{"formula": "MgO(100) [Fm-3m]/LaOBr(001) [P4/nmm] interface", "xc": "r²SCAN+rVV10 with HSE06 band edges", "valence band discontinuity ΔEv (positive if higher in the film) [eV]": 1.60, "conduction band discontinuity ΔEc (positive if higher in the film) [eV]": 3.27}
{"formula": "K2S(110) [Fm-3m]/KPrS2(0001) [R-3m] interface, fit 2", "xc": "r²SCAN+rVV10 with HSE06 band edges", "remark": "4f levels left out", "valence band discontinuity ΔEv (positive if higher in the film) [eV]": 0.0698, "conduction band discontinuity ΔEc (positive if higher in the film) [eV]": 0.349}
{"formula": "Ar(100) [Fm-3m]/Sr2Sn(100) [Pnma] interface", "xc": "r²SCAN+rVV10 with HSE06 band edges", "valence band discontinuity ΔEv (positive if higher in the film) [eV]": -9.06, "conduction band discontinuity ΔEc (positive if higher in the film) [eV]": 0.821}
{"formula": "P63/mmc BN(0001) on R-3m GeSb2Te4(0001)", "xc": "r²SCAN+rVV10 with HSE06 band edges", "valence band discontinuity ΔEv (positive if higher in the film) [eV]": -2.00, "conduction band discontinuity ΔEc (positive if higher in the film) [eV]": 3.29}
{"formula": "B(01-12) [R-3m]/HfO2(001) [P42/nmc] interface", "xc": "r²SCAN+rVV10 with HSE06 band edges", "valence band discontinuity ΔEv (positive if higher in the film) [eV]": 4.35, "conduction band discontinuity ΔEc (positive if higher in the film) [eV]": 0.0983}
{"formula": "P42/mnm MgF2(100) on Pa-3 MgSe2(100)", "xc": "r²SCAN+rVV10 with HSE06 band edges", "valence band discontinuity ΔEv (positive if higher in the film) [eV]": -5.78, "conduction band discontinuity ΔEc (positive if higher in the film) [eV]": 1.19}
{"formula": "Mg3P2(110) [Ia-3]/InP(110) [F-43m] interface", "xc": "r²SCAN+rVV10 with HSE06 band edges", "valence band discontinuity ΔEv (positive if higher in the film) [eV]": -0.475, "conduction band discontinuity ΔEc (positive if higher in the film) [eV]": 0.374}
{"formula": "NaCl(100) [Fm-3m]/Ag2SO4(011) [Fddd] interface", "xc": "r²SCAN+rVV10 with HSE06 band edges", "valence band discontinuity ΔEv (positive if higher in the film) [eV]": -1.26, "conduction band discontinuity ΔEc (positive if higher in the film) [eV]": 2.26}
{"formula": "Fm-3m SrCl2(110) on R-3m Sr2NI(0001)", "xc": "r²SCAN+rVV10 with HSE06 band edges", "valence band discontinuity ΔEv (positive if higher in the film) [eV]": -0.930, "conduction band discontinuity ΔEc (positive if higher in the film) [eV]": 2.92}
{"formula": "Li2Se(111) [Fm-3m]/Ge2As2Te5(0001) [P-3m1] interface", "xc": "r²SCAN+rVV10 with HSE06 band edges", "valence band discontinuity ΔEv (positive if higher in the film) [eV]": -0.311, "conduction band discontinuity ΔEc (positive if higher in the film) [eV]": 2.91}
{"formula": "LaOF(001) [P4/nmm]/SrTiO3(100) [Pm-3m] interface", "xc": "r²SCAN+rVV10 with HSE06 band edges", "valence band discontinuity ΔEv (positive if higher in the film) [eV]": 0.635, "conduction band discontinuity ΔEc (positive if higher in the film) [eV]": 3.69}
{"formula": "R3m MoS2(0001) on P63/mmc AgAlO2(10-10)", "xc": "r²SCAN+rVV10 with HSE06 band edges", "valence band discontinuity ΔEv (positive if higher in the film) [eV]": 0.862, "conduction band discontinuity ΔEc (positive if higher in the film) [eV]": -0.603}
{"formula": "Xe(110) [Fm-3m]/InAs(110) [F-43m] interface", "xc": "r²SCAN+rVV10 with HSE06 band edges", "valence band discontinuity ΔEv (positive if higher in the film) [eV]": -3.36, "conduction band discontinuity ΔEc (positive if higher in the film) [eV]": 3.32}
{"formula": "RbNdSe2(0001) [R-3m]/Bi2O2Se(103) [I4/mmm] interface", "xc": "r²SCAN+rVV10 with HSE06 band edges", "remark": "4f levels left out", "valence band discontinuity ΔEv (positive if higher in the film) [eV]": 1.64, "conduction band discontinuity ΔEc (positive if higher in the film) [eV]": 3.20}
{"formula": "CaSe(100) [Fm-3m]/Ba2CaWO6(001) [I4/m] interface", "xc": "r²SCAN+rVV10 with HSE06 band edges", "valence band discontinuity ΔEv (positive if higher in the film) [eV]": 2.28, "conduction band discontinuity ΔEc (positive if higher in the film) [eV]": 0.883}
{"formula": "CaF2(110) [Fm-3m]/CuAlS2(101) [I-42d] interface, fit 2", "xc": "r²SCAN+rVV10 with HSE06 band edges", "valence band discontinuity ΔEv (positive if higher in the film) [eV]": -5.53, "conduction band discontinuity ΔEc (positive if higher in the film) [eV]": 0.831}